compound; functional; calculated direct band gap [eV]; experiment
ideal beta-cristobalite GeO2; WC; 2.660; GeO2 (rutile, P42/mnm): band gap 4.68 eV